DFT results

We ran hybrid DFT (HSE06) on Mn incorporated on the Ga sublattice complexed with P incorporated on the N sublattice (Mn_Ga–P_N) in wurtzite gallium mononitride in P63mc, #186 (charge state +1, total spin 3/2, point group approx. Cs) and found that its summed spin population Σρ(Ga) is 0.09 electrons, its summed spin population Σρ(Mn) is 3.18 electrons, its summed spin population Σρ(N) is -0.08 electrons and its summed spin population Σρ(P) is -0.18 electrons.

When an In atom (bonded to 5 O; 3.10 Å from the defect) at an O vacancy holding two H (charge 0; as two H on metals; the missing O was bonded to 1 In and 2 Ga; nearest metals In at 1.9 Å, Ga at 2.0 Å, Ga at 2.5 Å, Ga at 3.2 Å and Ga at 3.6 Å) in non-crystalline In–Ga–Zn oxide with [In]:[Ga]:[Zn] = 2:3:1 is calculated with DFT (r2SCAN) (remark: such values missed their lab check, which had only other elements; a learned potential made the glass; includes a lasting rearrangement of the glass), the C_Q (e²qQ/h) of ¹¹⁵In is 176 MHz and the electric-field-gradient (EFG) asymmetry η is 0.82.

When a single Rh atom adsorbed at the B step edge (triangular microfacet) of Pd(111) is calculated with transition-state theory on r2SCAN+rVV10 with PBEsol's prefactor (remark: this method missed its lab check on barriers; the adatom is metastable, as it's lower once it enters or rearranges the surface; the slab's magnetism may be an artefact; the prefactor is assumed, and may be tenfold off), the single-path rate of adatom descent at the step via atomic exchange at 25 °C is 7.9e+10 s⁻¹.

When an O atom (bonded to 3 In and 1 Ga; to 2 In and 1 Ga without the defect; 3.89 Å from the defect) at an O vacancy (charge +2; the missing O was bonded to 1 In and 2 Ga; nearest metals Ga at 1.9 Å, Ga at 2.1 Å, In at 2.1 Å, In at 3.3 Å and Ga at 3.5 Å) in non-crystalline In–Ga–Zn oxide with [In]:[Ga]:[Zn] = 3:2:1 is calculated with DFT (r2SCAN) (remark: not checked against measurements; a learned potential made the glass; includes a lasting rearrangement of the glass; without the cell's charged background, about 0.2 eV higher per unit of positive charge; with the core hole its sign may differ), the initial-state O 1s binding energy relative to the average for oxygen in the defect-free film is -0.02 eV and the defect-induced initial-state shift in the O 1s binding energy of the same atom is -0.10 eV.

We ran BEEF-vdW on rescaled rev-vdW-DF2 geometries on Rh in place of one Ti atom 1.1 Å below the Si/Ti-terminated Ti5Si3(0001) surface (remark: the same calculation in rev-vdW-DF2 missed its lab check on pure metals) and found that its substitutional energy of Rh at the Ti site (μ_Rh and μ_Ti from the pure solids) is -0.28 eV and its segregation energy E_seg with respect to the same type of site at a depth of 3.8 Å (negative if this site is favoured) is -0.08 eV.

We ran DFT (r2SCAN) on an O atom (bonded to 1 In, 1 Ga and 1 Zn; 4.00 Å from the defect) at interstitial H (charge -1; as H on metal; nearest metals Ga at 1.6 Å, Ga at 1.8 Å, Ga at 2.8 Å, In at 3.0 Å and Ga at 3.2 Å) in non-crystalline In–Ga–Zn oxide with [In]:[Ga]:[Zn] = 1:2:1 (remark: not checked against measurements; a learned potential made the glass; usually not the lowest form at this charge; without the cell's charged background, about 0.2 eV higher per unit of positive charge; with the core hole its sign may differ) and found that its initial-state O 1s binding energy relative to the average for oxygen in the defect-free film is -0.17 eV and its defect-induced initial-state shift in the O 1s binding energy of the same atom is 0.04 eV.

We ran DFT (r2SCAN) on an extra Be atom in amorphous Ru37Ta37N26 (relaxed from the largest voids, mean over sites) (remark: this method missed its lab check; a learned potential made the glass; single hops understate the barrier to diffusion) and found that its single-hop diffusion barrier, easiest hop is 1.17 eV and its solution energy at the saddle point of the lowest-barrier hop, relative to bulk Be is 0.91 eV.

We ran DFT (r2SCAN) on one impact of a neutral 5 eV O atom on bare Cu(111) (incident along the normal, on a line that passes 0.71 Å from Cu at the top and 1.90 Å from Cu at the top, slab at 0 K, at the moment of the greatest force on the projectile) (remark: not checked against measurements; one trajectory, not a mean) and found that its potential energy change ΔE_pot from the resting slab and far-off projectile is 1.11 eV.

We ran DFT (r2SCAN) on one impact of a neutral 25 eV Ar atom on restructured form of amorphous Al2O3 with F (0° incidence, line of flight 1.32 Å from F located 0.7 Å above the top and 1.45 Å from Al located 0.5 Å under the top, surface temperature 0 K, at the frame of greatest force on the projectile) (remark: not checked against measurements; one trajectory, not a mean; a learned potential made the glass) and found that its potential energy change ΔE_pot from the resting slab and far-off projectile is 7.97 eV.

When Re incorporated on the Mg sublattice (Re_Mg) in ordered Mg0.5Zn0.5Se in P-4m2, #115 (atomically ordered alloy) is calculated with r2SCAN+rVV10 with HSE06 band edges (remark: a further charge may be stable; a charge may not be stable), the upper limit of the stable charge-state range is 3 e.

We ran hybrid DFT (HSE06) on N incorporated on the O sublattice complexed with Y incorporated on the Zr sublattice (N_O–Y_Zr) in ordered Hf0.5Zr0.5O2 in Pc, #7 (polar orthorhombic phase, Hf and Zr in alternate (001) planes, charge +3, spin 1/2, on the O site with 1 Hf and 2 Zr at a mean 2.11 Å, about C1 symmetry, nucleus: O with 1 N at 1.35 Å, 1 Zr at 2.24 Å, 1 Hf at 2.30 Å and 1 Y at 2.45 Å, 1.35 Å from the atom with the most spin) and found that its smallest-magnitude principal value of the ¹⁷O hyperfine tensor is 6.22 MHz, its principal component of A(¹⁷O) with the second-largest magnitude is 8.86 MHz, its largest-magnitude principal value of the ¹⁷O hyperfine tensor is -65.4 MHz and its A_iso^core(¹⁷O) is 17.8 MHz.

We ran DFT (PBEsol) on the θ-CuAl2 (112)[1-10] symmetric tilt grain boundary with S replacing Cu (solute coverage of 1.21 nm⁻²) (remark: not checked against measurements; may include another fault beside the boundary; a lower structure may exist) and found that its E_seg (best site, relative to the matching site in bulk CuAl2, negative if bound) is -1.15 eV.

We ran HSE06 on r2SCAN geometries on a Ga atom (bonded to 4 O; 3.42 Å from the defect) at an O vacancy holding two H (charge +2; as one H on metal and a hydroxyl; the missing O was bonded to 2 In and 2 Ga; nearest metals Ga at 1.8 Å, In at 2.4 Å, Ga at 2.4 Å, In at 2.4 Å and Ga at 3.4 Å) in amorphous In-Ga oxide (In:Ga = 3:1) (remark: such values missed their lab check; a learned potential made the glass) and found that its C_Q (e²qQ/h) of ⁷¹Ga is -10.7 MHz.

We ran DFT (r2SCAN) on F incorporated on the O sublattice complexed with an O-site vacancy (F_O–V_O) in alpha-quartz silicon(IV) oxide in P3221, #154 (M_tot = 0 μ_B at q = +1, M_tot = 1 μ_B at q = 0) (remark: such energies were too low in their lab check) and found that its classical (Franck-Condon) emission energy for radiative electron capture at charge +1 is 0.16 eV, its vertical electron photoionization energy of the defect in charge state 0 is 4.55 eV, its vertical emission energy for recombination of a valence band hole with the defect in charge state 0 is 2.06 eV and its E_abs for hole photoemission to the valence band from q = +1 (vertical) is 6.45 eV.

When palladium diffusion along the coincidence-site-lattice interface between copper (111) and nitrogen-terminated TiN(111) (4:3 supercell match, relative rotation 30°, with the strain (-2.4% and -2.4%) applied to TiN) is calculated with DFT (r2SCAN) (remark: this method missed its lab check; an idealized interface), the activation enthalpy of diffusion in the [-101] direction, including any defect formation enthalpy is 1.35 eV, the activation enthalpy of diffusion in the [1-21] direction, including any defect formation enthalpy is 1.35 eV, the minimum activation energy over directions, referenced to bulk diffusion is -0.72 eV and the activation enthalpy of s·δ·Dgb relative to volume diffusion, lowest-energy direction is -0.71 eV.

We ran transition-state theory on r2SCAN+rVV10 on the reaction Si-O + H2S → Si-SH + H-O of one molecule with one Si-O bond in amorphous fluorinated silicon oxide (SiOF) with 7 at.% fluorine (simulation cell Si36F8O68) (at a typical Si–O–Si linkage of 168°, breaking bond 1.61 Å, target Si bonded to 4 O, leaving O to 2 Si) (remark: not checked against measurements; the glass is a bond-switching model; rough, as the saddle's unstable mode wasn't resolved; no tunnelling or back reaction) and found that its decadic logarithm of the kinetic prefactor in s⁻¹ with the zero-point vibrational term at 900 °C is 11.7.

When Ag on Si's site in beta-Si3N4 in P63/m (charge +1, spin 2, about Cs symmetry, nucleus: Si with 4 N at 1.69 to 1.74 Å, 3.6 Å from the atom with the most spin, mean of 2 alike) is calculated with r2SCAN on HSE06 geometries (remark: the ground state is unsure), the N↑ − N↓ in the atom's Voronoi cell is 0.006 electrons.

We ran DFT (r2SCAN) on Si diffusion along the Σ11 (113)[1-10] symmetric tilt grain boundary in bcc Mo (remark: this method missed its lab check) and found that its energy of substitutional Si relative to the lowest-energy Si configuration there is 0.00 eV, its relative energy of the substitutional Si–vacancy pair on Mo sites, referenced to the most stable Si state there is 1.25 eV and its E(Si interstitial or interstitialcy) − E(most stable Si state there) is 0.82 eV.

When substitutional Ga on the As site near the interface of Al2O3 on cation-terminated In0.5Ga0.5As(001) (2.6 Å deep in In0.5Ga0.5As, measured from interface 1 (upper cation-terminated (001) face of In0.5Ga0.5As against Al2O3), 2 Ga + 2 In neighbours) is calculated with HISS (remark: one site in one model; includes a wider rearrangement of the stack; not converged with the cell's size; its depth differs with its charge; the same calculation in HSE06 missed its lab check), the effective correlation energy U for defect charge q = +1 is -1.00 eV and the effective correlation energy U for defect charge q = 0 is 1.73 eV.

We ran DFT (r2SCAN) on W self-diffusion along the Σ9 (221)[1-10] symmetric tilt grain boundary in bcc W (remark: this method missed its lab check) and found that its Em of the W vacancy along [1-10] is 0.83 eV and its Em of the W vacancy along [11-4] is 1.89 eV.

We ran collision-limit rate theory on r2SCAN-D4//ωB97X-D3(BJ) on the gas-phase protolysis GaF3 + HN(CH3)2 → Ga(N(CH3)2)F2 + HF (remark: the same calculation in ωB97M-V missed its lab check on rates; no saddle was found, and the real rate may be far lower; the pair may be trapped as a complex) and found that its log10 of the upper-bound bimolecular rate constant in cm³/(molecule·s) at 100 °C (high-pressure limit) is -13.5, its log10 of the upper-bound bimolecular rate constant in cm³/(molecule·s) at 200 °C (high-pressure limit) is -12.7, its log10 of the upper-bound bimolecular rate constant in cm³/(molecule·s) at 300 °C (high-pressure limit) is -12.2 and its log10 of the upper-bound bimolecular rate constant in cm³/(molecule·s) at 400 °C (high-pressure limit) is -11.9.

We ran hybrid DFT (HSE06) on Rh incorporated on the Ga sublattice (Rh_Ga) in zinc-blende gallium monoarsenide in F-43m, #216 (M_tot = 2 μ_B at q = 0, M_tot = 3 μ_B at q = -1) (remark: the spin is unsure; such values missed their lab check) and found that its emission linewidth at 0 K for electron capture by the 0 charge state is 0.12 eV.

We ran r2SCAN+rVV10 on Si/Ir(100) (single adatom) (remark: this method missed its lab check on barriers) and found that its lowest-barrier direction's hop activation energy is 1.326 eV and its Ea (exchange mechanism, adatom with surface atom) is 1.238 eV.

When the aqueous oxidation of the Ge-Si bond of Ge(OH)3-SiH3 (a cluster model of SiGe) by ClO⁻ (3 further explicit waters, etchant at 1 mol/L, multistep oxidation) is calculated with ωB97M-V/SMD//B3LYP-D4 (remark: this method missed its lab check), the electronic energy of the reactant complex relative to the isolated reactants is -48.3 kJ/mol, the electronic energy change from the separated reactants to the first transition state (forming the Si-O bond) is -45.9 kJ/mol, the electronic energy of the intermediate relative to separated reactants, bond intact is -53.9 kJ/mol, the electronic energy of the second transition state relative to the separated reactants (Ge-O forms, Ge-Si breaks and O-Cl breaks) is -45.0 kJ/mol and the electronic energy of the exit-channel complex relative to the separated-reactant asymptote is -499.1 kJ/mol.

When a single Mn adatom at a close-packed step of Ta(110) is calculated with transition-state theory on PBEsol (remark: the same calculation in r2SCAN+rVV10 missed its lab check on barriers; functionals disagree on its spin), the interlayer mass-transport rate per path, hopping mechanism, downward, at 25 °C is 6.8e-06 s⁻¹, the interlayer mass-transport rate per path, hopping mechanism, downward, at 100 °C is 0.023 s⁻¹, the interlayer mass-transport rate per path, hopping mechanism, downward, at 250 °C is 250 s⁻¹ and the interlayer mass-transport rate per path, hopping mechanism, downward, at 400 °C is 42000 s⁻¹.

We ran r2SCAN on r2SCAN+rVV10 geometries on an N atom (in C8H19N2OW; bonded to C and W) of the adsorbed product of the step O-W(NtBu)2(NMe2)* + H2O → O-W(NtBu)2(OH)* + HNMe2 (earlier: W(NtBu)2(NMe2)2 binds at O-H and loses NMe2 as HNMe2) on hydroxylated monoclinic HfO2(-111), with 2.3 terminal OH and 2.3 bridging OH per nm² (coverage 0.76 per nm²) (remark: the product may have lower forms) and found that its net Bader charge of the nitrogen atom in the ground state is -1.19 e, its q_Bader(N) with the core hole (hole charge included) is -1.09 e and its core-hole-induced increase in the adsorbate's Bader electron count (overestimates CT) is 0.31.

We ran HSE06 ΔSCF on an O atom (bonded to 4 Hf at 2.07 to 2.35 Å; 2.6 Å from the defect's centre; 2.4 Å into the monoclinic HfO2 from the interface) at an O vacancy (charge +2; 3.5 Å into the monoclinic HfO2 from the interface) in a stack of monoclinic-phase (001) HfO2 on top of a-SiO2 (remark: atoms' shifts narrowly missed their lab check; one small model of the interface; atoms move off their sites; the defect has rebonded away from its first site) and found that its EB(O 1s, with defect) − EB(O 1s, same atom without defect) is 0.74 eV.

We ran rev-vdW-DF2 on the sublimation 1/2 Au2(C10H17N2)2(s) → AuC10H17N2(g) (C10H17N2 has SMILES CC1(C)CC2CC(C)(C)[N-]C2=N1) (molecular crystal, space group Pbca, 4 formula units per primitive cell) (remark: this method missed its lab check on differences between like compounds; probably too high, as the crystal has no thermal expansion or disorder) and found that its ΔS_sub(298 K, 1 bar) is 230 J/(mol K).

When F_O in a-InGaZnO4 (cooling rate 270 K/ps) (mean over sites, Fermi level at the conduction band minimum, against ½F2 and ½O2) is calculated with DD-PBE0 (remark: a learned potential made the glass; not checked against measurements; some of its traps are shallow in r2SCAN, and may ionise in a larger cell), the energy required to form the defect in charge state -1 is 0.02 eV.

When interstitial W in zinc-blende BP in F-43m (neutral) is calculated with DFT (r2SCAN) (remark: its structure depends on the supercell's size), the shortest W–B interatomic distance is 2.09 angstrom, the tungsten–boron separation for the 2nd through 4th closest neighboring boron atoms is 2.15 angstrom, the d_W–P (3 nearest P) is 2.42 angstrom and the 4th to 6th shortest W–P interatomic distance is 2.46 angstrom.

We ran HSE06 on r2SCAN geometries on a Ga atom (bonded to 4 O; 2.55 Å from the defect) at interstitial H (charge +1; as a hydroxyl; nearest metals Ga at 2.3 Å, Zn at 2.4 Å, Ga at 2.5 Å, Ga at 2.5 Å and Zn at 2.6 Å) in gallium zinc oxide (amorphous, 2 Ga per 1 Zn) (remark: such values missed their lab check; a learned potential made the glass) and found that its C_Q (e²qQ/h) of ⁷¹Ga is 13.3 MHz.

When Ga incorporated on the W sublattice (Ga_W) in tungsten mononitride (WN) in Pm-3m, #221 is calculated with RPBE on r2SCAN geometries (remark: not checked against measurements), the solution energy of Ga relative to bulk Ga and bulk W is 2.71 eV.